DFT-PBE run on Sn3Si2C3 (P3m1) finished: ΔEf = 0.6 eV atom⁻¹
DFT-PBEsol run on Ru3O4 (Fd-3m) finished: total magnetic moment per atom = 0.1 μB per atom
DFT-PBE run on CaMnSnO4 (Imma) finished: calculated E_gap = 0.0 eV
SevenNet-l3i5 (machine-learned potential) run on Pb4Sn2Sb2O13 (Imm2) finished: ΔEf = -1.4 eV atom⁻¹